Computed values

Al(N(CH3)2)3 adsorbed on Al/Ni-terminated NiAl(110) precovered with 2.4 dmap per nm², 1.64 nm² cell, dmap: 1-dimethylamino-2-propoxide by rev-vdW-DF2 (remark: the surface itself rearranges; the layer rearranges into a higher form than its reference, and a lower one may exist; the layer has a lower arrangement that the search missed) → q_ads (Bader) -0.36 e, adsorbate-induced work function change 0.44 eV, maximum harmonic vibrational wavenumber of the adsorbate 3040 cm-1